Simulation summary

We ran PBEsol on VTi2CN2 (I4/mmm) and found that its DOS within ~0.2 eV of EF is 0.399 states/eV per atom, its G_Hill is 206.9 GPa, its Young's modulus (Voigt–Reuss–Hill average) is 505.8 GPa, its elastic constant C11 is 598.5 GPa, its elastic constant C12 is 226.7 GPa and its elastic constant C13 is 124.5 GPa.